Task: estimate the ωB97M-V/SMD//B3LYP-D4 result for Si–O bond cleavage by HF in the low-k organosilicate cluster model Si(CH₃)(OH)₂-OSiH₃ in aqueous solution (no additional explicit H2O molecules, 1 mol/L etchant, associative route) (remark: this method missed its lab check).
Answer: ΔG‡ component at 25 °C from the electronic energy in vacuum 65.8 kJ/mol, continuum solvation contribution to the Gibbs energy of activation at 25 °C -11.7 kJ/mol, ΔZPE‡ at 25 °C 10.5 kJ/mol, thermal enthalpy term ΔH‡_therm of the Gibbs energy of activation at 25 °C -3.8 kJ/mol and activation entropy term −TΔS‡ at 25 °C 35.8 kJ/mol